## ordered AuIn₀.₅Al₀.₅S₀.₅Se₁.₅ [P1]
HSE results
calculated smallest direct gap: 2.735 eV
median energy of the optical transitions: 5.982 eV